Simulation summary

K2NaCrCl6 [Fm-3m] by r²SCAN+U+rVV10 => me* (DOS) 1.9 m₀, Nc at 300 K 6.6e+19 per cm³, energy separation to the next conduction band of the same spin 0.18 eV, effective mass of holes 2.2 m₀, hole DOS effective mass 7.3 m₀, effective density of states at the valence band edge at 300 K 5e+20 per cm³